Calculated properties

When Cr (Im-3m) is measured, the work function is 4.6 eV (clean surface). According to r2SCAN, the Cr (411) surface [Im-3m, no. 229] has a work function of 3.69 eV.
At the r2SCAN level, the Ni2Pd4Cu3In3 (001) surface [P4/mmm, no. 123] shows a work function of 3.92 eV.
At the r2SCAN level, the Ti8Al4CN3 (10-12) surface [P-3m1, no. 164] shows a work function of 3.67 eV.
At the r2SCAN level, the Zn8Ti12N9 (0001) surface [P-3, no. 147] shows a work function of 4.25 eV.
According to r2SCAN, the Ag2Ru2O7 (211) surface [Fd-3m, no. 227] has a work function of 6.00 eV.
According to r²SCAN+rVV10, the (100) surface of Cr3O5 [Cmcm] has a work function of 4.71 eV.
According to r2SCAN, the La2Pa2TiN5 (001) surface [Immm, no. 71] has a work function of 2.71 eV.
According to r²SCAN+rVV10, the CsPdGa2 (0001) surface [R-3m, no. 166] has a work function of 1.71 eV.
At the r2SCAN level, the MnFeGa2 (221) surface [P4/mmm, no. 123] shows a work function of 4.32 eV.
At the r2SCAN level, the Zr8N9 (0001) surface [P-3m1, no. 164] shows a work function of 5.56 eV.
According to PBEsol, the HfAl2Ge (110) surface [I4/mmm, no. 139] has a work function of 4.09 eV.
According to r2SCAN, the Ba4Ti2Nb4O13 (001) surface [I4/mmm, no. 139] has a work function of 1.03 eV.
According to r2SCAN, the CrFe2 (11-21) surface [P-3m1, no. 164] has a work function of 4.10 eV.
According to r2SCAN, the Ni2TaAl (110) surface [Fm-3m, no. 225] (nonmagnetic calculation) has a work function of 4.48 eV.
According to PBEsol, the LiCaCu2Al2 (201) surface [Cmmm, no. 65] has a work function of 3.71 eV.
According to r2SCAN, the SrCa2Ni3Ir3 (001) surface [C2, no. 5] has a work function of 2.27 eV.